Calculated properties

formula & space group & system & functional & remark & result & measured \\
\hline
orthorhombic C$_{14}$H$_9$I & No. 62 & - & r2SCAN+D3(BJ) & - & directional harmonic mean hole mass ⟨1/m$_h$*⟩⁻¹ 3.442 m_e & - \\
monoclinic C$_7$H$_6$N$_2$ & No. 4 & at a pressure of 1 GPa & r2SCAN+D3(BJ) & doubtful & directional harmonic mean hole mass ⟨1/m$_h$*⟩⁻¹ 5.451 m_e & - \\
tetragonal Hf$_2$O$_8$TiZr & No. 111 & - & r2SCAN & doubtful & directional harmonic mean hole mass ⟨1/m$_h$*⟩⁻¹ 2.456 m_e & - \\
lonsdaleite silicon & - & +0.75% shear deformation between [0001] and [1-100] & PBEsol & - & directional harmonic mean hole mass ⟨1/m$_h$*⟩⁻¹ 0.262 m_e; energy difference ΔE with respect to the unstrained lattice 0.167 meV/atom; shear stress 0.353 GPa & unstrained Si (phase not stated): hole mass 0.16 m_e (lowest hole mass) \\
Sc2VPO8 & I-4m2 & at 6 GPa & HSE06 & doubtful: two programs disagree under PBEsol & directional harmonic mean hole mass ⟨1/m$_h$*⟩⁻¹ 5.259 m_e & - \\
orthorhombic ClCsO$_2$ & No. 63 & +1.5% biaxial strain parallel to (100) & GLLB-SC & doubtful: the differences between the cells may be largely numerical noise or rounding & directional harmonic mean hole mass ⟨1/m$_h$*⟩⁻¹ 3.388 m_e & - \\
monoclinic Br$_2$Pb$_3$Te$_2$ & No. 12 & - & MS1 & - & directional harmonic mean hole mass ⟨1/m$_h$*⟩⁻¹ 0.306 m_e & - \\
orthorhombic MgN$_4$Sc$_2$Sn & No. 25 & - & PBEsol & - & directional harmonic mean hole mass ⟨1/m$_h$*⟩⁻¹ 0.283 m_e; Voigt–Reuss–Hill shear modulus 66.70 GPa; modulus of elasticity (Hill average) 174.6 GPa; Poisson's ratio (Hill) 0.309; polycrystalline P-wave velocity 7.274 km/s & - \\